Computed values

1. Nb4LiAlC2 [P-6m2]: DFT-r2SCAN reflectance at 589 nm 43.04 %, refractive index at 589 nm 2.791, extinction coefficient at 589 nm 2.286, refractive index at 193 nm 1.767, extinction coefficient at 193 nm 1.980